PdNiSn₂ in P4mm, +4.5% equibiaxial strain in (001), other strain components zero by r2SCAN meta-GGA → mean NN distance 2.655 angstrom, shortest Ni–neighbor distance in the first coordination shell 2.683 angstrom, longest Ni–X distance (X = first-shell neighbor) 2.812 angstrom
CoC₄N₂H₄Br₂ in Cmmm, in the CoC₄N₂H₄Cl₂ lattice by rVV10 → mean NN distance 1.412 angstrom, avg. NN distance at the Br site (2 neighbors) 2.537 angstrom
PtSCl₂ in P1̄, +2.4% equibiaxial strain in (100), other strain components zero by r2SCAN+rVV10 → mean NN distance 2.200 angstrom, shortest Cl–neighbor distance in the first coordination shell 2.078 angstrom, longest Cl–X distance (X = first-shell neighbor) 2.401 angstrom
Ti2Ru7 in Fmmm, on the lattice of Ti2Al7 by r2SCAN meta-GGA → mean NN distance 2.571 angstrom, Ru-site bond distance averaged over the first neighbor shell 2.837 angstrom
Li2TiBr6 in P-31m, on the lattice of Li2HfBr6 by rev-vdW-DF2 → mean NN distance 2.576 angstrom, avg. NN distance at the Ti site (6 neighbors) 2.534 angstrom
ZrRhPdAg in Pmmm, in the ZrRhPdCu lattice by r2SCAN meta-GGA → mean NN distance 2.692 angstrom, avg. NN distance at the Ag site (12 neighbors) 2.781 angstrom
LiYBr4 in P2/m, +2% uniaxial strain along [010], other dimensions held by HSE06+D3 → mean NN distance 2.776 angstrom, shortest Y–neighbor distance in the first coordination shell 2.738 angstrom, longest Y–X distance (X = first-shell neighbor) 2.833 angstrom
LaZnAl in P6₃mc, in the LaZnIn lattice by DFT (PBEsol) → mean NN distance 2.909 angstrom, avg. NN distance at the Al site (3 neighbors) 2.781 angstrom